{"compound": "heavily Ge-doped γ-InSe (R3m), [Ge] = 1.1×10²¹ cm⁻³ (6.25% of In sites)", "system": "bulk layered crystal, periodic array of neutral dopants, site beside 3 Se and 1 In (in its layer's upper half, along z), at the undoped r2SCAN+rVV10 lattice, site symmetry 3m", "method": "r²SCAN+rVV10", "remark": "not checked against measurements; another form is close in energy, and other methods may prefer it", "average Ge nearest-neighbor distance [Å]": 2.615, "smallest first-neighbour distance around germanium [Å]": 2.546, "longest bond distance from Ge to its first coordination shell [Å]": 2.824, "shift of Ge away from its nominal lattice site [Å]": 0.16, "mean NN distance dNN of the replaced atom (undoped host) [Å]": 2.680, "mean stress-free linear lattice strain [%]": -0.119}